- a-MoO3 surface (4.1 OH nm⁻²) representing the native oxide of molybdenum, reaction O-[C4H12NSi]* + Hf(NMe2)4 → O-Hf(NMe2)3* + [C4H12NSi]NMe2 (Hf(NMe2)4 = tetrakis(dimethylamido)hafnium) at a full inhibitor layer of bis(dimethylamino)dimethylsilane (bound by SiMe2(NMe2)2 + H* → SiC4H12N* + C2H7N; 2.0 per nm²), slab cell with a surface area of 1.46 nm²: HSE06-D3(BJ)//r²SCAN+rVV10 (remark: not checked against measurements; one patch of a glass that a learned potential made) overall energy change of reaction from isolated reactants to isolated products 0.12 eV
- wurtzite CoO(0001) with 5.7 bridging OH per nm² (a model of native cobalt oxide), reaction O-H* + Si(nPr)(OMe)3 → O-Si(nPr)(OMe)2* + MeOH (Si(nPr)(OMe)3 = trimethoxy(propyl)silane), slab cell with a surface area of 1.40 nm²: r²SCAN+rVV10 (remark: not checked against measurements) energy change of reaction from isolated reactants to adsorbed products -1.65 eV, overall energy change of reaction from isolated reactants to isolated products -0.90 eV, product desorption energy 0.75 eV
- Mo(110), with half a layer of O in threefold hollows (2×1), reaction [C4H9S]* + MoCl5 → Cl* + [C4H9S]MoCl4 at a full inhibitor layer of butanethiol (bound by BuSH → C4H9S* + ½ H2; 5.0 per nm²), 1.82 nm² cell: r²SCAN+rVV10 (remark: not checked against measurements) energy change of reaction from isolated reactants to adsorbed products -1.82 eV
- pristine Cu(111), reaction [C6H5O]* + HfCl4 → Cl* + [C6H5O]HfCl3 at a full inhibitor layer of phenol (bound by phenol → C6H5O* + ½ H2; 4.7 per nm²), slab cell with a surface area of 1.48 nm²: r²SCAN+rVV10 (remark: not checked against measurements) energy change of reaction from isolated reactants to adsorbed products -1.13 eV, overall energy change of reaction from isolated reactants to isolated products -0.29 eV
- bare TiN(100), reaction TiBr4 → TiBr3* + Br* at a full inhibitor layer of aniline (bound by aniline → C6H6N* + ½ H2; 4.5 per nm²), less one molecule per cell,, 1.78 nm² cell: rev-vdW-DF2//r²SCAN+rVV10 (remark: not checked against measurements) energy change of reaction from isolated reactants to adsorbed products -0.53 eV
- pristine Rh(111), reaction MoO2Cl2 → MoOCl2* + O* at a full inhibitor layer of aniline (bound by aniline → C6H6N* + ½ H2; 3.0 per nm²), slab cell with a surface area of 0.99 nm²: optB88-vdW//r²SCAN+rVV10 (remark: not checked against measurements; its electronic state is in doubt; r2SCAN+rVV10's magnetism here may be an artefact) energy change of reaction from isolated reactants to adsorbed products -0.21 eV
- W(110) with a (2×1) overlayer of 0.5 ML O in threefold hollow sites, reaction [C2H6N]* + HfCl4 → Cl* + [C2H6N]HfCl3* at a full inhibitor layer of (dimethylamino)trimethylsilane (bound by SiMe3(NMe2) → SiC3H9* + C2H6N*; 1.2 per nm²), slab cell with a surface area of 1.70 nm²: rev-vdW-DF2//r²SCAN+rVV10 (remark: not checked against measurements; other bonds change too) energy change of reaction from isolated reactants to adsorbed products -1.58 eV, overall energy change of reaction from isolated reactants to isolated products 0.29 eV
- Si(100)-2×1 fully covered by H–Si–Si–NH2 dimers with the same orientation along the row, reaction N-H* + MoCl5 → N-MoCl4* + HCl at a full inhibitor layer of butanethiol (bound by BuSH + NH2* → C4H9S* + NH3; 3.4 per nm²), less one molecule per cell,, slab cell with a surface area of 1.18 nm²: HSE06-D3(BJ)//r²SCAN+rVV10 (remark: not checked against measurements) energy change of reaction from isolated reactants to adsorbed products -0.67 eV, overall energy change of reaction from isolated reactants to isolated products -0.35 eV
- pristine Ru(0001), reaction CH3S* + H2O → MeSH + OH* at a full inhibitor layer of methanethiol (bound by MeSH → CH3S* + ½ H2; 6.3 per nm²), slab cell with a surface area of 1.57 nm²: rev-vdW-DF2//r²SCAN+rVV10 (remark: r2SCAN+rVV10 missed its lab check on layers' densities and losses) energy change of reaction from isolated reactants to adsorbed products 0.61 eV, overall energy change of reaction from isolated reactants to isolated products 1.64 eV, ΔEr for non-interacting reactants going to non-interacting products, with the surface annealed 1.34 eV, product desorption energy 1.03 eV
- disordered RuO2 adlayer on Ru(0001) with surface OH coverage of 3.8 per nm² (model of native RuOx on Ru), reaction Ru(chd)(CO)3 → Ru(CO)3* + chd* (Ru(chd)(CO)3 = tricarbonyl(1,3-cyclohexadiene)ruthenium), slab cell with a surface area of 1.57 nm²: optB88-vdW//r²SCAN+rVV10 (remark: not checked against measurements; its electronic state is in doubt; one patch of a glass that a learned potential made) energy change of reaction from isolated reactants to adsorbed products -0.92 eV
- dimerized (100) face of Si0.5Ge0.5 (2×1 reconstruction, every dimer atom singly H-terminated), reaction Ge-H* + RuO4 → Ge-(RuO4·H)*, slab cell with a surface area of 1.22 nm²: r²SCAN+rVV10 (remark: not checked against measurements; one random arrangement of the alloy) ΔE_rxn (separated reactants → adsorbed products, surface annealed) -2.47 eV
- amorphous Ta2O5 with 4.7 OH/nm², reaction MoCl5 → MoCl4* + Cl* at a full inhibitor layer of trimethoxy(propyl)silane (bound by Si(nPr)(OMe)3 + H* → SiC5H13O2* + CH4O; 1.6 per nm²), less one molecule per cell,, slab cell with a surface area of 1.27 nm²: optB88-vdW//r²SCAN+rVV10 (remark: not checked against measurements; in the adsorbed product the ligand only bridges to the surface; one patch of a glass that a learned potential made; the slab has a lower form) energy change of reaction from isolated reactants to adsorbed products -1.47 eV